DFT results

According to DFT (LDA), SrCuNiP2 (strontium copper nickel phosphide) (I-4m2) has a density of states within about 0.4 eV of the Fermi level of 0.328 states/eV per atom.

At the DFT (LDA) level, a silver dopant on an aluminum site in NbRu2Al intermetallic (Fm-3m) (doped with 25% silver) shows a density of states within about 0.4 eV of the Fermi level of 0.536 states/eV per atom.

According to r2SCAN+rVV10, V3WAl2C2 (vanadium tungsten aluminum carbide) (P3m1) has a density of states within about 0.4 eV of the Fermi level of 0.550 states/eV per atom.

At the r2SCAN+rVV10 level, Ba2Ti2O5 (barium titanium oxide) (P4/mmm) shows a density of states within about 0.4 eV of the Fermi level of 0.363 states/eV per atom.

At the DFT-r2SCAN level, a tin dopant on an antimony site in CuSbAs2 (I-42d) (1 out of 8) shows a density of states within about 0.4 eV of the Fermi level of 0.177 states/eV per atom.

According to DFT-r2SCAN, Mo substituting for W in ZrWCoSi2 (I-4m2) (1 in 5) has a density of states within about 0.4 eV of the Fermi level of 0.623 states/eV per atom, a spin polarisation near the Fermi level of -13.52 %, a net spin moment of the cell of 10.63 μB and a largest spin moment on one atom of 1.567 μB.

According to DFT-HSE06, the neutral molybdenum vacancy in V3Mo2Rh intermetallic (P4/mmm) (24-atom supercell) has a density of states within about 0.4 eV of the Fermi level of 0.587 states/eV per atom.

According to DFT-PBEsol, a neutral native aluminum interstitial in In3AlP4 (indium aluminum phosphide) (R-3m) (32-atom supercell) has a density of states within about 0.4 eV of the Fermi level of 0.327 states/eV per atom.